DFT results

## defective α-AlF3(01-12) surface with one AlF3 added as an ad-unit, reaction Al* + F* + HCl(g) → AlCl* + HF(g) at the added Al atom (originally bonded to 5 F), 1.92 nm² cell
RPBE//r2SCAN+rVV10 results
remark: not checked against measurements
reaction energy for uptake of the ligand: 0.30 eV

## adsorbate-free amorphous HfO2, reaction Hf(hfac)3* + Hhfac(g) → Hf(hfac)4* + H* (on O) at a top Hf atom (originally bonded to 5 O), 1.19 nm² cell
r2SCAN+rVV10 results
remark: not checked against measurements; a state may be metastable; crowded by its periodic images; one patch of a glass that a learned potential made
reaction energy for uptake of the ligand: -0.98 eV

## (0001) surface of fluorinated α-Al2O3, 10.2 F atoms/nm², reaction Al* + F* + H2(g) → AlH* + HF(g) at a top Al atom (originally bonded to 3 F and 3 O), in a rebuilt form of the surface, 1.37 nm² cell
HSE06-D3(BJ)//r2SCAN+rVV10 results
remark: not checked against measurements; a state may be metastable; the starting site has a lower form; the surface has many rebuilt forms, and lower ones may exist
reaction energy for uptake of the ligand: 1.64 eV